DFT results

MeOH adsorbed on 4H-SiC(0001), with one OH on each top Si atom, coverage 1.02 per nm², intact by ωB97M-V//r²SCAN+rVV10 (remark: not checked against measurements; an idealized termination) -> electronic adsorption energy ΔE_ads, exothermic negative -0.47 eV